With r²SCAN, we obtain for tetragonal SnAg$_{3}$ (I4/mmm) a spectral width of the indefinite-permittivity range of 0.00 eV and an average interband ε₂ between 800 and 2500 nm of 30.
With r²SCAN, we obtain for FeCo6Zn (P-6m2) a reflectance at a wavelength of 450 nm of 66 %, a reflectance at a wavelength of 550 nm of 64 %, a reflectance at a wavelength of 633 nm of 62 % and a reflectance at a wavelength of 650 nm of 62 %.
With r²SCAN, we obtain for rhombohedral Nb$_{3}$MgCa$_{4}$N$_{8}$ (R-3m) a bare plasma frequency ω$_{pl}$ of 3.17 eV, a root-mean-square Fermi velocity of 5.62 ×10⁵ m/s, a ρλ of 27.5 ×10⁻¹⁶ Ω m², a lowest plasma frequency ω$_{p}$ of 2.94 eV, a maximum Drude plasma frequency of 3.28 eV and a product of resistivity and electron mean free path along the most favourable axis of 26.2 ×10⁻¹⁶ Ω m².
With GW (G0W0 from r2SCAN), we obtain for tetragonal Ba$_{4}$SbPO (I4mm) a theoretical min. direct gap of 1.53 eV, a Z$_{VBM}$ of 0.75, a QP renormalization factor Z$_{CBM}$ of 0.78, a theoretical E$_{g}$^SOC of 1.41 eV and a theoretical E$_{g}$^dir (with SOC) of 1.41 eV.
With r2SCAN+rVV10, we obtain for rhombohedral NdRbSeS (R3m) an electron DOS effective mass of 1.4 mₑ, an effective DOS N$_{c}$ (T = 300 K) of 4e+19 cm⁻³, a splitting between the lowest and second-lowest conduction bands of 2.35 eV, a hole effective mass of 0.85 mₑ, a DOS effective mass m*$_{DOS}$ (holes) of 1.7 mₑ and an effective DOS N$_{v}$ (T = 300 K) of 5.4e+19 cm⁻³.
Calculations on orthorhombic C$_{3}$H$_{3}$O$_{2}$Br (Cmc2$_{1}$) with r2SCAN+rVV10 yield a convex hull distance ΔE$_{hull}$ of 289 meV atom⁻¹, a cohesive energy of 4.55 eV per atom and a density of 2.41 g/cm^3.
Calculations on FeAgZn6 (P4/mmm) with r²SCAN yield a worst-axis ρ$_{0λ}$ of 31.6 ×10⁻¹⁶ Ω m².
With r2SCAN+U, we obtain for triclinic FeCu$_{3}$Cs$_{2}$F$_{12}$ (P1) a mean atomic volume of 15.2 Å³/atom.